{"compound": "Sc4Pt2Zn", "space_group": "R-3m, No. 166", "system": "Ti_Sc center (11-fold site), 1 in every 16 substituted", "method": "PET-OMAD-S (machine-learned potential)", "substitution energy [eV]": 0.92}
{"compound": "NaInGe", "space_group": "F-43m, No. 216", "system": "Hg_Na center, 1 in every 8 substituted", "method": "AM05", "remark": "doubtful: it includes the strain energy of another functional's geometry", "substitution energy [eV]": 0.93}